{"formula": "reactant complex of the gas-phase abstraction Al(CH3CH(CH3)O)(CH3)2 + NH2 → Al(CH3CH(CH3)O)(CH2)(CH3) + NH3", "case": "total electron spin 1/2", "xc": "PW6B95-D3(BJ)//ωB97X-D3(BJ)", "remark": "not checked against measurements", "enthalpy at 298 K relative to the separated reactants [kJ/mol]": -124.0}
{"formula": "pre-abstraction complex for Al(CH3)2Cl + CF3 → Al(CH2)(CH3)Cl + CHF3 (gas phase)", "case": "total electron spin 1/2", "xc": "r2SCAN-D4//ωB97X-D3(BJ)", "remark": "not checked against measurements", "enthalpy at 298 K relative to the separated reactants [kJ/mol]": -19.9}
{"formula": "encounter complex of SiH2I2 and GeH2 preceding the gas-phase insertion that yields GeH2ISiH2I", "case": "in the singlet electronic state", "xc": "PW6B95-D3(BJ)//ωB97X-D3(BJ)", "remark": "not checked against measurements", "enthalpy at 298 K relative to the separated reactants [kJ/mol]": -54.0}
{"formula": "pre-reactive complex for the protonolysis reaction Ta(CH3O)5 + N2H4 → Ta(NH2NH)(CH3O)4 + CH3OH in the gas phase", "case": "in the singlet electronic state", "xc": "r2SCAN-D4//ωB97X-D3(BJ)", "remark": "not checked against measurements", "enthalpy at 298 K relative to the separated reactants [kJ/mol]": -79.7}
{"formula": "product complex of the gas-phase silylation Co(tmeda)Cl2 + SiH2Cl2 → Co(SiHCl2)(tmeda)Cl + HCl", "case": "quartet; tmeda: tetramethylethylenediamine", "xc": "ωB97M-V//ωB97X-D3(BJ)", "remark": "not checked against measurements", "enthalpy at 298 K relative to the separated reactants [kJ/mol]": 81.1}
{"formula": "reactant complex of the gas-phase abstraction Co(acac)2 + O → Co(CH3C(O)CHC(CH2)O)(acac) + OH", "case": "sextet; acac: acetylacetonate", "xc": "PBE0-D3(BJ)//ωB97X-D3(BJ)", "remark": "not checked against measurements", "enthalpy at 298 K relative to the separated reactants [kJ/mol]": -109.0}
{"formula": "pre-reactive complex for gas-phase ligand exchange between RhF6 and BCl3 to form RhClF5 and BCl2F", "case": "on the quartet potential energy surface", "xc": "PBE0-D3(BJ)//ωB97X-D3(BJ)", "remark": "not checked against measurements", "enthalpy at 298 K relative to the separated reactants [kJ/mol]": -91.2}
{"formula": "ligand-exchange intermediate for RuF5(g) + SiH2I2(g) → RuF4I(g) + SiH2FI(g)", "case": "quartet, with both the old and the new bonds", "xc": "PBE0-D3(BJ)//ωB97X-D3(BJ)", "remark": "not checked against measurements", "enthalpy at 298 K relative to the separated reactants [kJ/mol]": -67.6}